Computed values

ScYO3 in Pnma, no. 62 / HSE06, of the electrons alone, at long wavelengths / birefringence δ 0.047 / refractive index 2.018